Simulation summary

DFT-PBE run on Sn3GeO8 (C2/m), -2.4% uniaxial strain along [010] finished: reciprocal of the direction-averaged inverse hole effective mass = 1.484 mₑ